{"formula": "pyrite-type NiF₂", "xc": "r²SCAN+U", "ratio of bulk modulus to shear modulus": 2.25, "speed of longitudinal sound waves [km/s]": 6.49, "transverse sound velocity [km/s]": 3.43, "Debye-averaged speed of sound [km/s]": 3.83, "Debye temperature T_D [K]": 527, "minimum lattice thermal conductivity κ_min [W/(m·K)]": 1.6, "lab value": "NiF2 (rutile, P42/mnm): longitudinal speed of sound = 6.147 km/s (300 K, isotropic Hill average from single-crystal elastic constants, ultrasonic pulse), transverse speed of sound = 3.088 km/s (300 K, isotropic Hill average from single-crystal elastic constants, ultrasonic pulse), Debye temperature = 461.9 K (300 K, from elastic constants, from Hill average sound velocities at room temperature, ultrasonic pulse)"}